Simulation summary

At the binary-encounter-Bethe (BEB) theory on Hartree-Fock orbitals with an ωB97M-V threshold level, gaseous ZnH(NEtMe) (name: (ethylmethylamido)hydridozinc) (remark: not checked against measurements) shows an electron-impact ionization rate coefficient (Maxwellian electrons, kT = 2 eV) of 5.9e-16 m³/s, an electron-impact ionization rate coefficient (Maxwellian electrons, kT = 3 eV) of 3.5e-15 m³/s, an electron-impact ionization rate coefficient (Maxwellian electrons, kT = 5 eV) of 1.9e-14 m³/s and an electron-impact ionization rate coefficient (Maxwellian electrons, kT = 10 eV) of 9.5e-14 m³/s. At the binary-encounter-Bethe (BEB) theory on Hartree-Fock orbitals with an ωB97M-V threshold level, gaseous Ir(OAc) (name: (acetato)iridium) (remark: not checked against measurements; its ionization threshold is unsure; Hartree-Fock's electronic state may differ from DFT's; a ground state's spin is unsure) shows an electron-impact ionization rate coefficient (Maxwellian electrons, kT = 2 eV) of 4.4e-16 m³/s, an electron-impact ionization rate coefficient (Maxwellian electrons, kT = 3 eV) of 3.1e-15 m³/s, an electron-impact ionization rate coefficient (Maxwellian electrons, kT = 5 eV) of 1.9e-14 m³/s and an electron-impact ionization rate coefficient (Maxwellian electrons, kT = 10 eV) of 9.2e-14 m³/s. At the binary-encounter-Bethe (BEB) theory on Hartree-Fock orbitals with an ωB97M-V threshold level, gaseous Ir(allyl) (name: (allyl)iridium) (remark: not checked against measurements; Hartree-Fock's electronic state may differ from DFT's) shows an electron-impact ionization rate coefficient (Maxwellian electrons, kT = 2 eV) of 1.3e-15 m³/s, an electron-impact ionization rate coefficient (Maxwellian electrons, kT = 3 eV) of 7.1e-15 m³/s, an electron-impact ionization rate coefficient (Maxwellian electrons, kT = 5 eV) of 3.3e-14 m³/s and an electron-impact ionization rate coefficient (Maxwellian electrons, kT = 10 eV) of 1.3e-13 m³/s. At the binary-encounter-Bethe (BEB) theory on Hartree-Fock orbitals with an ωB97M-V threshold level, gaseous SeI4 (name: selenium tetraiodide) (remark: not checked against measurements) shows an electron-impact ionization rate coefficient (Maxwellian electrons, kT = 2 eV) of 1.7e-15 m³/s, an electron-impact ionization rate coefficient (Maxwellian electrons, kT = 3 eV) of 1.1e-14 m³/s, an electron-impact ionization rate coefficient (Maxwellian electrons, kT = 5 eV) of 5.6e-14 m³/s and an electron-impact ionization rate coefficient (Maxwellian electrons, kT = 10 eV) of 2.3e-13 m³/s.